Relaxed structures from a DFT study of interstitial O in SnO2 (P42/mnm)

They can include metastable forms and reference structures, such as a clean host or a free molecule. Learned potentials proposed many of the starting structures, and made any amorphous part.

A periodic cell (O81Sn40, charge +2), relaxed in HSE06:
121
Lattice="9.5191 -4.7596 -6.4013 -4.7596 -9.5191 6.4013 -9.5191 4.7596 -6.4013" pbc="T T T"
O 0.869 -0.875 -11.26
O 1.471 -3.259 -9.606
O -1.454 -1.491 -9.619
Sn 0.017 -0.026 -9.579
O -3.326 1.463 -9.599
O -3.833 -5.7 -7.999
O -0.914 -3.873 -7.999
O 3.848 -3.82 -7.993
Sn -2.356 -2.405 -7.993
Sn 2.405 -2.364 -7.991
O -3.79 -0.952 -7.996
O 0.936 -0.925 -7.992
O -5.625 0.808 -8.005
O -3.405 -8.264 -6.682
O -1.501 -6.229 -6.39
O 3.295 -6.208 -6.4
Sn -4.76 -4.757 -6.409
Sn 4.744 -4.761 -6.395
Sn 0.039 -4.743 -6.395
O -3.279 -3.324 -6.389
O 1.473 -3.274 -6.38
O 6.239 -3.33 -6.384
O -6.175 -1.495 -6.404
O -1.428 -1.478 -6.393
Sn -4.711 -0.054 -6.376
Sn 0 -0.008 -6.405
O -8.066 1.498 -6.423
O -3.311 1.451 -6.401
Sn 9.135 -4.771 -6.28
O -0.975 -8.612 -4.855
O 3.83 -8.611 -4.796
Sn 7.087 -7.234 -4.774
Sn -7.203 -7.08 -4.785
Sn 2.392 -7.139 -4.797
O -3.856 -5.776 -4.836
O 0.92 -5.681 -4.792
O 5.692 -5.716 -4.818
O -5.669 -3.864 -4.808
O -0.903 -3.851 -4.794
O 3.846 -3.831 -4.774
Sn -7.118 -2.373 -4.808
Sn -2.346 -2.387 -4.796
Sn 2.398 -2.344 -4.778
O -8.557 -0.892 -4.818
O -3.794 -0.933 -4.769
O 0.919 -0.882 -4.761
O -5.689 0.891 -4.806
Sn -7.13 2.399 -4.815
O -5.738 -8.535 -4.705
Sn -2.297 -7.077 -4.726
O -10.951 -1.391 -3.297
O -1.474 -10.947 -3.217
Sn -0.017 -9.497 -3.206
Sn 4.732 -9.543 -3.204
O -3.281 -8.065 -3.224
O 6.208 -8.107 -3.17
O 1.432 -8.043 -3.202
O -6.249 -6.206 -3.195
O -1.426 -6.194 -3.157
O 3.32 -6.24 -3.201
Sn -4.778 -4.787 -3.211
Sn 4.811 -4.819 -3.213
Sn -9.509 -4.713 -3.198
Sn 0.03 -4.734 -3.184
O -8.028 -3.296 -3.223
O -3.292 -3.347 -3.236
O 1.457 -3.239 -3.159
O -6.21 -1.456 -3.199
O -1.4 -1.477 -3.153
Sn -9.462 0.033 -3.219
Sn -4.767 0.001 -3.196
O -3.323 1.469 -3.201
Sn -11.789 -2.233 -1.707
Sn 2.323 -11.87 -1.598
O 0.888 -10.424 -1.595
O -5.676 -8.609 -1.604
O -0.941 -8.583 -1.611
O 3.822 -8.628 -1.604
Sn -7.15 -7.16 -1.603
Sn -2.398 -7.136 -1.592
Sn 2.386 -7.144 -1.601
O -8.597 -5.675 -1.621
O -3.859 -5.701 -1.614
O 0.964 -5.646 -1.596
O -5.671 -3.835 -1.612
O -0.923 -3.832 -1.597
O -10.28 -3.653 -1.609
Sn 2.534 -2.528 -1.581
Sn -7.13 -2.382 -1.605
Sn -2.452 -2.445 -1.62
O -8.599 -0.923 -1.6
O -3.846 -0.934 -1.6
O 0.991 -0.75 -1.4
O -12.298 -4.634 -0.885
O 3.302 -11.001 -0.001
O -1.462 -10.949 0.017
Sn -0.022 -9.475 -0.003
O -3.315 -8.068 -0.008
O 1.453 -8.046 0
O -10.824 -6.344 -0.006
O -6.253 -6.219 -0.006
O -1.459 -6.216 -0.013
Sn -9.468 -4.753 -0.02
Sn -4.797 -4.783 -0.007
Sn 0.002 -4.761 -0.005
O -3.326 -3.36 0
O -8.03 -3.301 0.009
O -1.549 -1.557 0.001
O 0.878 -10.416 1.596
O -5.713 -8.574 1.569
O -0.942 -8.58 1.608
Sn -7.179 -7.125 1.596
Sn -2.398 -7.134 1.566
O -3.864 -5.702 1.595
O -8.595 -5.643 1.611
O -0.899 -3.829 1.591
Sn -4.827 -9.421 3.158
O -3.295 -8.035 3.215
O -6.221 -6.252 3.208
O -1.483 -10.929 3.27
O -5.769 -8.642 4.81

A periodic cell (O81Sn40, charge +1, net moment 1 μB), relaxed in HSE06:
121
Lattice="9.5191 -4.7596 -6.4013 -4.7596 -9.5191 6.4013 -9.5191 4.7596 -6.4013" pbc="T T T"
O 0.87 -0.876 -11.26
O 1.471 -3.259 -9.607
O -1.454 -1.489 -9.62
Sn 0.018 -0.026 -9.578
O -3.329 1.462 -9.6
O -3.833 -5.699 -8
O -0.914 -3.87 -8.002
O 3.847 -3.82 -7.995
Sn -2.356 -2.404 -7.994
Sn 2.405 -2.364 -7.993
O -3.79 -0.952 -7.997
O 0.937 -0.927 -7.993
O -5.628 0.809 -8.007
O -3.41 -8.262 -6.683
O -1.495 -6.223 -6.391
O 3.297 -6.208 -6.401
Sn -4.762 -4.756 -6.41
Sn 4.744 -4.762 -6.396
Sn 0.039 -4.744 -6.396
O -3.281 -3.324 -6.39
O 1.473 -3.277 -6.383
O 6.237 -3.332 -6.385
O -6.174 -1.494 -6.405
O -1.428 -1.477 -6.395
Sn -4.712 -0.053 -6.377
Sn 0 -0.009 -6.406
O -3.313 1.449 -6.402
O -8.068 1.495 -6.424
Sn 9.132 -4.769 -6.279
O -0.975 -8.614 -4.857
O 3.828 -8.61 -4.797
Sn 7.087 -7.234 -4.775
Sn -7.204 -7.08 -4.785
Sn 2.391 -7.139 -4.797
O -3.857 -5.774 -4.837
O 0.923 -5.681 -4.792
O 5.692 -5.718 -4.819
O -5.674 -3.861 -4.809
O -0.904 -3.849 -4.795
O 3.844 -3.83 -4.775
Sn -7.119 -2.373 -4.809
Sn -2.346 -2.387 -4.796
Sn 2.397 -2.344 -4.78
O -8.556 -0.893 -4.82
O -3.794 -0.933 -4.77
O 0.921 -0.884 -4.764
O -5.692 0.892 -4.807
Sn -7.13 2.401 -4.817
O -5.741 -8.533 -4.703
Sn -2.299 -7.079 -4.728
O -10.948 -1.388 -3.301
O -1.472 -10.947 -3.218
Sn -0.017 -9.498 -3.207
Sn 4.732 -9.543 -3.205
O -3.284 -8.067 -3.221
O 6.205 -8.108 -3.171
O 1.432 -8.043 -3.203
O -6.25 -6.205 -3.195
O -1.426 -6.194 -3.158
O 3.323 -6.24 -3.202
Sn -4.779 -4.787 -3.212
Sn 4.81 -4.819 -3.215
Sn -9.51 -4.714 -3.199
Sn 0.029 -4.734 -3.186
O -8.03 -3.297 -3.224
O -3.296 -3.348 -3.237
O 1.454 -3.24 -3.161
O -6.209 -1.456 -3.201
O -1.399 -1.477 -3.153
Sn -9.461 0.034 -3.22
Sn -4.768 0.001 -3.197
O -3.325 1.468 -3.202
Sn -11.786 -2.23 -1.707
Sn 2.324 -11.871 -1.598
O 0.89 -10.425 -1.597
O -5.679 -8.608 -1.604
O -0.942 -8.581 -1.612
O 3.819 -8.626 -1.605
Sn -7.15 -7.161 -1.604
Sn -2.398 -7.136 -1.592
Sn 2.385 -7.144 -1.602
O -8.594 -5.676 -1.623
O -3.859 -5.702 -1.614
O 0.964 -5.648 -1.597
O -5.673 -3.834 -1.613
O -0.925 -3.832 -1.598
O -10.28 -3.653 -1.609
Sn 2.53 -2.527 -1.583
Sn -7.13 -2.382 -1.606
Sn -2.453 -2.446 -1.622
O -8.596 -0.924 -1.603
O -3.846 -0.936 -1.601
O 0.997 -0.754 -1.395
O -12.297 -4.635 -0.871
O 3.302 -10.999 -0.001
O -1.459 -10.949 0.015
Sn -0.023 -9.475 -0.004
O -3.316 -8.069 -0.009
O 1.451 -8.047 -0.002
O -10.821 -6.345 -0.008
O -6.252 -6.219 -0.007
O -1.458 -6.215 -0.014
Sn -9.466 -4.755 -0.021
Sn -4.798 -4.784 -0.007
Sn 0.001 -4.761 -0.006
O -3.328 -3.362 0
O -8.03 -3.302 0.008
O -1.55 -1.558 0
O 0.879 -10.416 1.595
O -5.714 -8.574 1.567
O -0.943 -8.578 1.607
Sn -7.179 -7.126 1.596
Sn -2.398 -7.134 1.565
O -3.864 -5.702 1.595
O -8.591 -5.645 1.611
O -0.9 -3.828 1.589
Sn -4.825 -9.422 3.157
O -3.293 -8.036 3.216
O -6.22 -6.252 3.208
O -1.482 -10.928 3.268
O -5.772 -8.641 4.809

A periodic cell (O81Sn40, charge +2, net moment 2 μB), relaxed in HSE06:
121
Lattice="9.5191 -4.7596 -6.4013 -4.7596 -9.5191 6.4013 -9.5191 4.7596 -6.4013" pbc="T T T"
O 0.893 -0.918 -11.257
O 1.493 -3.242 -9.607
O -1.46 -1.491 -9.627
O -3.319 1.454 -9.61
O -3.799 -5.733 -7.985
O -0.925 -3.869 -8.011
O 3.84 -3.83 -8.006
Sn -2.368 -2.381 -8.003
Sn 2.42 -2.339 -8.003
O -3.827 -0.932 -8.01
O 0.932 -0.909 -8.017
O -5.67 0.92 -7.994
O -3.476 -8.153 -7.021
O -1.45 -6.218 -6.403
O 3.281 -6.213 -6.403
Sn -4.757 -4.753 -6.403
Sn 4.744 -4.776 -6.403
Sn 0.056 -4.711 -6.403
O -3.286 -3.32 -6.403
O 1.481 -3.261 -6.403
O 6.209 -3.325 -6.403
O -6.175 -1.495 -6.403
O -1.44 -1.481 -6.403
Sn -4.747 -0.024 -6.403
Sn -0.011 -0.018 -6.403
O -3.308 1.443 -6.403
O -8.058 1.504 -6.403
O -3.476 -8.153 -5.785
O -5.76 -8.681 -4.827
O 3.812 -8.622 -4.791
O -0.912 -8.543 -4.811
Sn 7.035 -7.244 -4.764
Sn -7.171 -7.145 -4.811
Sn 2.385 -7.138 -4.796
O -3.799 -5.733 -4.82
O 0.901 -5.685 -4.791
O 5.65 -5.72 -4.797
O -5.691 -3.882 -4.803
O -0.925 -3.869 -4.795
O 3.84 -3.83 -4.8
Sn -7.128 -2.376 -4.806
Sn -2.368 -2.381 -4.803
Sn 2.42 -2.339 -4.802
O -8.537 -0.869 -4.822
O -3.827 -0.932 -4.796
O 0.932 -0.908 -4.788
O -5.67 0.92 -4.812
Sn -7.097 2.39 -4.819
Sn -2.136 -6.924 -4.633
O -10.889 -1.367 -3.368
O -3.324 -3.367 -3.251
O -1.456 -10.936 -3.224
Sn 4.723 -9.564 -3.203
Sn -4.75 -9.506 -3.205
Sn 0.014 -9.507 -3.194
O 6.195 -8.127 -3.153
O -3.251 -8.02 -3.214
O 1.451 -8.045 -3.194
O -6.215 -6.271 -3.218
O 3.301 -6.221 -3.198
Sn -4.796 -4.805 -3.202
Sn 4.757 -4.768 -3.201
Sn -9.505 -4.747 -3.211
Sn 0.081 -4.681 -3.169
O -8.068 -3.286 -3.21
O 1.493 -3.242 -3.198
O -6.218 -1.461 -3.206
O -1.46 -1.49 -3.179
Sn -4.762 -0.008 -3.203
Sn -9.439 0.079 -3.235
O -3.319 1.454 -3.196
O -1.37 -6.127 -3.036
Sn -11.654 -2.165 -1.772
Sn 2.348 -11.905 -1.593
O 0.926 -10.432 -1.594
O -5.684 -8.611 -1.612
O -0.92 -8.59 -1.601
O 3.829 -8.642 -1.602
Sn -7.159 -7.165 -1.607
Sn -2.403 -7.159 -1.561
Sn 2.391 -7.135 -1.598
O -8.595 -5.67 -1.609
O -3.865 -5.709 -1.606
O 0.982 -5.628 -1.582
O -5.707 -3.863 -1.614
O -10.431 -3.783 -1.594
O -0.904 -3.806 -1.589
Sn -2.484 -2.485 -1.64
Sn -7.134 -2.378 -1.609
Sn 2.423 -2.37 -1.585
O -3.869 -0.96 -1.607
O -8.618 -0.925 -1.613
O 0.893 -0.918 -1.548
O 3.344 -11.028 -0.001
O -1.44 -10.948 -0.002
Sn 0.011 -9.491 -0.001
O -3.324 -8.085 -0.001
O 1.464 -8.045 -0.001
O -10.971 -6.154 -0.001
O -6.25 -6.246 -0.002
O -1.462 -6.218 -0.002
Sn -4.812 -4.802 -0.002
Sn 0.003 -4.752 -0.001
Sn -9.475 -4.745 -0.002
O -3.366 -3.382 -0.001
O -8.059 -3.285 -0.001
O -1.644 -1.616 -0.001
Sn -0.298 -0.264 -0.001
O 0.926 -10.433 1.591
O -5.684 -8.611 1.609
O -0.92 -8.59 1.598
Sn -7.159 -7.165 1.604
Sn -2.403 -7.159 1.558
O -8.595 -5.67 1.607
O -3.865 -5.709 1.603
O -0.905 -3.806 1.586
O -1.456 -10.936 3.221
Sn -4.75 -9.506 3.202
O -3.251 -8.02 3.211
O -6.215 -6.271 3.215
O -5.76 -8.68 4.824

A periodic cell (O81Sn40), relaxed in HSE06:
121
Lattice="9.5191 -4.7596 -6.4013 -4.7596 -9.5191 6.4013 -9.5191 4.7596 -6.4013" pbc="T T T"
O 0.921 -0.911 -11.22
O 1.468 -3.281 -9.61
O -1.447 -1.496 -9.594
Sn -0.006 0.003 -9.606
O -3.333 1.472 -9.589
O -3.815 -5.713 -7.998
O -0.93 -3.859 -8.003
O 3.833 -3.833 -8.006
Sn -2.382 -2.384 -7.998
Sn 2.384 -2.37 -8.005
O -3.837 -0.923 -8.005
O 0.916 -0.924 -8.006
O -5.688 0.918 -8.002
O -1.478 -6.238 -6.402
O 3.291 -6.213 -6.404
Sn -4.74 -4.784 -6.384
Sn 0.001 -4.758 -6.401
Sn 4.754 -4.763 -6.405
O -3.302 -3.306 -6.406
O 1.459 -3.301 -6.407
O 6.209 -3.304 -6.412
O -6.207 -1.46 -6.409
O -1.461 -1.472 -6.397
Sn -4.76 0.001 -6.404
Sn -0.015 -0.012 -6.4
O -8.049 1.458 -6.396
O -3.302 1.452 -6.397
O -3.768 -7.752 -5.942
O -5.826 -8.731 -4.772
O -0.939 -8.573 -4.806
O 3.834 -8.606 -4.789
Sn -7.148 -7.169 -4.797
Sn 7.112 -7.16 -4.787
Sn 2.384 -7.143 -4.802
O 0.905 -5.696 -4.804
O 5.666 -5.691 -4.797
O -0.933 -3.856 -4.795
O -5.688 -3.838 -4.807
O 3.842 -3.833 -4.806
Sn -7.127 -2.374 -4.809
Sn -2.393 -2.387 -4.797
Sn 2.392 -2.371 -4.81
O -8.579 -0.908 -4.808
O -3.847 -0.924 -4.805
O 0.918 -0.933 -4.808
O -5.676 0.931 -4.802
Sn -7.124 2.395 -4.815
Sn -2.322 -7.046 -4.705
O -3.776 -5.569 -4.737
O -10.947 -1.421 -3.276
O -1.461 -10.963 -3.209
Sn -0.001 -9.511 -3.21
Sn 4.76 -9.539 -3.192
O 1.459 -8.059 -3.201
O 6.209 -8.08 -3.189
O -3.305 -8.042 -3.163
O -6.208 -6.24 -3.208
O 3.301 -6.222 -3.202
Sn -9.482 -4.775 -3.224
Sn 4.754 -4.759 -3.2
Sn -4.787 -4.741 -3.182
Sn 0.03 -4.741 -3.192
O -8.026 -3.312 -3.222
O -3.327 -3.284 -3.19
O 1.492 -3.321 -3.223
O -1.483 -1.452 -3.21
O -6.219 -1.449 -3.198
Sn -9.493 0.032 -3.217
Sn -4.759 0.001 -3.201
Sn 0.009 -0.009 -3.2
O -3.3 1.458 -3.196
O -1.421 -6.195 -3.13
O -10.309 -3.77 -1.668
Sn -11.797 -2.323 -1.701
Sn 2.384 -11.901 -1.594
O 0.928 -10.439 -1.611
O -5.695 -8.611 -1.598
O -0.922 -8.596 -1.604
O 3.846 -8.623 -1.589
Sn -7.142 -7.145 -1.597
Sn -2.395 -7.145 -1.575
Sn 2.392 -7.149 -1.601
O -8.585 -5.687 -1.601
O -3.846 -5.676 -1.589
O 0.945 -5.671 -1.595
O -5.7 -3.839 -1.585
O -0.913 -3.832 -1.6
Sn -7.15 -2.379 -1.606
Sn -2.396 -2.396 -1.608
Sn 2.373 -2.385 -1.609
O 0.798 -1.071 -1.631
O -8.614 -0.927 -1.608
O -3.844 -0.922 -1.598
O -12.489 -3.775 -0.467
O -1.453 -10.972 -0.009
O 3.304 -10.987 0.017
Sn 0.011 -9.516 -0.014
O -3.313 -8.077 -0.001
O 1.462 -8.056 -0.007
O -10.968 -6.21 -0.024
O -6.219 -6.227 0.006
O -1.455 -6.218 -0.002
Sn -4.768 -4.768 0.011
Sn 0.007 -4.757 -0.003
Sn -9.529 -4.737 -0.02
O -8.058 -3.298 0.005
O -3.318 -3.315 0.004
O -1.51 -1.5 0.003
Sn -0.079 -0.086 -0.002
O 0.928 -10.458 1.581
O -5.684 -8.603 1.605
O -0.903 -8.6 1.584
Sn -2.38 -7.157 1.571
Sn -7.148 -7.142 1.602
O -8.608 -5.671 1.589
O -3.838 -5.692 1.604
O -0.915 -3.827 1.59
O -1.466 -10.959 3.202
O -3.273 -8.07 3.16
O -6.216 -6.231 3.205
O -5.669 -8.606 4.815
